Computed values

With PET-MAD-S 1.6 (machine-learned potential), we obtain for monoclinic hafnium cobalt iridium silicide (HfCoIr₂Si₄) (Pm) ((001) biaxial strain, ε = +3%) an E_strained − E_unstrained of 20.02 meV/atom and a mean in-plane normal stress in the tension-positive convention of 7.200 GPa.
Calculations on trigonal strontium tin silicide (SrSn₂Si₂) (P3̄m1) (+2.25% strain along the [0001] axis, no transverse cell relaxation) with GGA-PBE yield an E_strained − E_unstrained of 2.129 meV/atom and a uniaxial stress (tension positive) of 1.165 GPa.
With GGA-PBE, we obtain for tetragonal PNbS₄ (I4̄) ((001) biaxial strain, ε = -1%) an E_strained − E_unstrained of 0.206 meV/atom and a mean in-plane normal stress in the tension-positive convention of -0.112 GPa.
Calculations on TiCu (P4/nmm) (-1.5% biaxial strain in the (001) plane) with EAM (force field) yield an E_strained − E_unstrained of 1.584 meV/atom and a mean in-plane normal stress in the tension-positive convention of -1.112 GPa.
Calculations on rock-salt TiN (Fm-3m) (-1% biaxial strain in the (001) plane) with GFN1-xTB (tight binding) yield an E_strained − E_unstrained of 1.956 meV/atom and a mean in-plane normal stress in the tension-positive convention of -4.084 GPa.
Calculations on hexagonal Al₂SeS (P6̄m2) ((0001) biaxial strain, ε = -3.6%) with PET-OMAD-S+D3(BJ) (machine-learned potential) yield an E_strained − E_unstrained of 24.05 meV/atom and a mean in-plane normal stress in the tension-positive convention of -5.213 GPa.
With PET-OMAD-S (machine-learned potential), we obtain for monoclinic tantalum niobium vanadium nitride (Ta₂Nb₂V₃N₇) (C2/m) ((001) biaxial strain, ε = +2.4%) an E_strained − E_unstrained of 11.26 meV/atom and a mean in-plane normal stress in the tension-positive convention of 7.720 GPa.
With PET-OMat-S (machine-learned potential), we obtain for rhombohedral Co₃Pd₂Ni₂ intermetallic (R3m) (+1.6% biaxial strain in (0001), no Poisson relaxation) an E_strained − E_unstrained of 8.574 meV/atom and a mean in-plane normal stress in the tension-positive convention of 6.700 GPa.